{"compound": "FeSi-type PdAl", "method": "r2SCAN-L", "density of electronic states g(E) within roughly 0.2 eV on either side of the Fermi level [states/eV per atom]": 0.274}